Formula & Case & Functional & Remark & Soft TO mode frequency for E ∥ a [cm⁻¹] & Soft-mode wavenumber along b [cm⁻¹] & Soft phonon frequency for polarization along c [cm⁻¹] & Fractional soft-mode contribution to ε$_{ion}$ along a & Relative weight of the soft mode in the phonon part of the permittivity (E ∥ b) & Relative contribution of the soft mode to the lattice dielectric constant along c \\
\hline
rutile cell of 16 TiO$_2$ formula units in which hafnium replaces 1 of the titanium atoms & stress-free, space group Fmm2, the ideal rutile cell's axes a ≤ b & DFT (PBEsol) & the same calculation in r2SCAN+rVV10 missed its lab check; functionals disagree on whether it's polar; the cell is polar, so this may be a frozen ferroelectric's response; undoped rutile TiO2 comes out much too soft & 30 & 30 & 67 & 0.47 & 0.47 & 0.45 \\
rutile TiO2 & (101) film strained 25% of the way to the lattice of IrO2, space group P21/c, the ideal rutile cell's axes & DFT (PBEsol) & the same calculation in r2SCAN+rVV10 missed its lab check; its symmetry isn't settled; r2SCAN+rVV10 missed a lab check of how strain shifts anatase's soft mode; undoped rutile TiO2 comes out much too soft & 87 & 96 & 64 & 0.95 & 0.98 & 0.99 \\